First-principles data

zincblende beryllium polonide (temperature: 300, grain: 20, mass of: Po, mass: 127.6) was studied in Boltzmann equation in r2SCAN, with Po's mass set to 127.6, where its share of κ_lat due to interband phonon tunnelling at 300 K (r2SCAN, Boltzmann equation, mass substitution on one element) equals 0.16 %, its r2SCAN BTE 4ph share of heat-carrying phonon scattering at T = 300 K with mass substitution on one element equals 25.2 %, its Λ50 at 300 K (phonon BTE, r2SCAN, mass of one element changed) equals 252.2 nm, its lattice thermal conductivity along the a axis at 300 K from the Boltzmann transport equation in r2SCAN with the atomic mass of one element changed equals 94.15 W/m-K, its b-direction κph at 300 K from the Peierls–Boltzmann equation at the r²SCAN level, with one element assigned a different atomic mass equals 94.15 W/m-K and its r²SCAN Boltzmann transport lattice thermal conductivity κ_lat along c at 300 K with an artificial mass for one element equals 94.15 W/m-K. Ni3Sn7 [Im-3m] was studied in phonons alone in r2SCAN, at 300 K, where its r2SCAN electron mean free path at 300 K equals 2.7 nm. the nickel platinum silicide NiPtSi2 [Pmc21] was studied in Eliashberg theory (on r2SCAN's linear response, with PBEsol's spin-orbit correction), where its Sommerfeld constant from r2SCAN with any spin-orbit coupling correction included equals 2.71 mJ/(mol K²), its anisotropic Eliashberg Tc with the r2SCAN functional (incl. SOC correction, if any) equals 0.0 K, its electron-phonon coupling strength equals 0.27, its isotropic Eliashberg Tc equals 0.0 K, its λ⟨ω²⟩ (r2SCAN, with any SOC correction) equals 174 meV² and its logarithmic moment ω_log of the Eliashberg spectral function at the r2SCAN level, after any spin-orbit correction equals 18.9 meV. Within Boltzmann equation in PET-OMat, on a structure that the potential relaxed and DFT didn't, the bismuth neptunium oxide Bi6NpO12 [R-3] (temperature: 300) (remark: without scattering by spins) is found to have a κph,b (300 K, MLIP + BTE) of 1.22 W/m-K and a lattice thermal conductivity κL in the c direction at 300 K from the phonon BTE with a machine learning interatomic potential of 1.65 W/m-K. The (001) face of gadolinium telluride Gd5Te7 [C2/m] was studied in r²SCAN, where its γ_surf equals 0.4 J/m². Within r²SCAN, the intermetallic Ta4BeAl (110) surface [P4/mcc] is found to have a γ_surf of 3.0 J/m². Within Boltzmann equation in r2SCAN+U, the nickel tin fluoride NiSnF4 [P-1] (temperature: 60) is found to have a mean relative phonon linewidth at 60 K (BTE, r2SCAN+U) of 0.97 % and an off-diagonal share of the phonon thermal conductivity at 60 K in an r2SCAN+U BTE calculation of 0.90 %. Within r²SCAN, B4Co19Si8 [C2] is found to have a TDDFT absorption depth at 30.4 nm of 21.5 nm, a TDDFT absorption depth at 58.4 nm of 7.6 nm, a reflectivity at 30.4 nm (TDDFT) of 0.93 % and a reflectivity at 58.4 nm (TDDFT) of 25.0 %. Mg2ZnO3 [P-3m1] (temperature: 300, bands: hse06, carriers: electrons, doping: 19) was studied in perturbation theory (r2SCAN), where its AMSET input high-frequency relative permittivity equals 3.5. Within r²SCAN, intermetallic Fe5Al6 [I4/mmm] is found to have an E_f of -0.2 eV per atom. Within anisotropic Eliashberg theory in PBEsol, intermetallic BaSn3 [P63/mmc] is found to have a superconducting transition temperature from anisotropic Eliashberg theory of 1.5 K. the magnesium manganese telluride MgMnTe2 [P-4m2] (temperature: 300) was studied in HSE06 (remark: without scattering by spins), where its BTE-calculated κ_latt in the direction of easiest heat flow at 300 K (DFT-HSE06) equals 12.93 W/m-K, its mean phonon thermal conductivity κph at 300 K for isotopically pure material (Boltzmann transport, HSE06) equals 12.54 W/m-K, its HSE06 lattice thermal conductivity in the a direction at 300 K from the phonon BTE equals 11.80 W/m-K, its κph,b (300 K, HSE06 BTE) equals 11.80 W/m-K and its HSE06 κph(300 K) along the crystallographic c axis from the Peierls–Boltzmann equation equals 12.93 W/m-K. Na2Tl3Cd2Te5 [C2/m] was studied in r2SCAN+rVV10, from the Fermi surface, where its ⟨ħω_p⟩ equals 1.79 eV. the titanium oxide Ti4O [P2/c] was studied in r²SCAN, where its bulk modulus K equals 154 GPa. Within strained cells' levels (r2SCAN, without spin-orbit coupling), LaRhSe3 [Pnma] is found to have a conduction-band deformation potential of 1.0 eV. Within r²SCAN, the A15 SnZr3 (111) surface is found to have a γ_surf of 1.6 J/m². the scandium nickel rhodium silicide ScNiRhSi3 [I4/mmm] was studied in r²SCAN, where its net spin moment equals 0.0 μB per atom. the barium titanium niobium oxide BaTi2Nb2O6 [I4/mmm] was studied in HSE06, where its D_calc equals 6.22 g/cc and its signed distance to the hull of all other phases (positive above) equals 28 meV per atom. GdAgTe2 [P-421m] (temperature: 300) was studied in Boltzmann equation in r2SCAN (remark: without scattering by spins), where its r2SCAN direction-averaged lattice thermal conductivity κL at 300 K equals 0.98 W/m-K, its κ_lat along the lowest-conductivity axis (T = 300 K, BTE, r²SCAN) equals 0.98 W/m-K and its r2SCAN Boltzmann-transport lattice thermal conductivity anisotropy (highest/lowest direction) at 300 K equals 1.00. Within r²SCAN, the (001) face of potassium iron oxide K4Fe2O5 [P21/c] is found to have an ionization energy of 1.1 eV. Within r²SCAN, Ga4GeSb2Se [I-42m] is found to have a lattice thermal conductivity along the most conductive direction at 300 K (BTE, r2SCAN) of 9.15 W/m-K and a r2SCAN gain in phonon thermal conductivity at 300 K with all elements monoisotopic of 1.68 %. Within r²SCAN, the intermetallic YMgSn (001) surface [I4/mmm] is found to have a γ_surf of 0.8 J/m². Within r²SCAN, BaBiGdO6Sr [P-1] is found to have a phonon MFP at 50% of cumulative κL at 300 K from the Boltzmann transport equation with r2SCAN of 22.8 nm and a 4ph scattering rate Γ_4ph normalised by the total rate for heat-carrying modes at 300 K (BTE with r2SCAN force constants) of 17.9 %. intermetallic Ni2Bi3 [R-3c] was studied in r²SCAN, where its D_calc equals 11.15 g/cc, its cohesion energy equals 3.20 eV per atom and its electronic density of states at the Fermi level N(EF) equals 0.55 per eV per atom.